Simulation summary

| Compound | Space group | Theory | Ionization energy [eV] |
|---|---|---|---|
| monoclinic MoYN$_3$ (110) surface | #15 | r²SCAN+rVV10 | 5.46 |